Computed values

At the DFT (PBEsol) level, a phosphorus-on-carbon substitution (site 2 of 2) in Ta4AlC3 in P63/mmc, hexagonal (dopant: P, 4.17%) shows a density of electronic states g(E) within roughly 0.4 eV on either side of the Fermi level of 0.325 states/eV per atom. According to DFT (PBEsol), a platinum-on-nickel substitution in SrVNiAs2 in I-4m2, tetragonal (site fraction 1/5) has a density of electronic states g(E) within roughly 0.4 eV on either side of the Fermi level of 0.569 states/eV per atom, a spin polarization near the Fermi level of 39.27 %, a total spin magnetic moment of the cell of 5.285 Bohr magnetons and a maximum local spin moment of 1.095 Bohr magnetons. At the DFT (PBEsol) level, Bi substituting for Cu in Mg4CuO5 in I4/mmm (1 in 5) shows a density of electronic states g(E) within roughly 0.4 eV on either side of the Fermi level of 0.177 states/eV per atom, a total spin magnetic moment of the cell of 0.000 Bohr magnetons and a maximum local spin moment of 0.000 Bohr magnetons. At the r²SCAN+SOC level, Sr2Zn5Sn3 in Cmm2, orthorhombic shows a density of electronic states g(E) within roughly 0.4 eV on either side of the Fermi level of 0.254 states/eV per atom.